First-principles data

| formula | symmetry | system | theory | result |
|---|---|---|---|---|
| Cd₂TlCsBr₆ | No. 1 | spin-paired calculation | r2SCAN | formation energy -1.25 eV per atom |
| Rb2AgHgF6 | I4/m | - | r2SCAN | volume 17.8 Å³ per atom |